{"compound": "amorphous InGaZnO₄ generated with a cooling rate of 3 K/ps", "system": "O atom (bonded to 2 Ga and 2 Zn; 2.68 Å from the defect) at an O vacancy holding one H (charge +1; as H on metal; the missing O was bonded to 1 In and 2 Ga; nearest metals Ga at 1.5 Å, Ga at 2.0 Å, In at 2.5 Å, In at 3.2 Å and Ga at 3.6 Å)", "method": "DFT (r2SCAN)", "remark": "such values missed their lab check; a learned potential made the glass; includes a lasting rearrangement of the glass", "¹⁷O C_Q [MHz]": -2.53, "asymmetry parameter η of the electric field gradient tensor": 0.65}